Calculations on V₃Au₂ (I4/mmm, tetragonal) with r²SCAN yield a ΔHf of -0.12 eV atom⁻¹.